CaMg2As2 [P-3m1], interstitial H
functional: HSE06
transition level ε(+/-) measured from the VBM: 0.94 eV
transition level ε(+/-) measured down from the CBM: 0.97 eV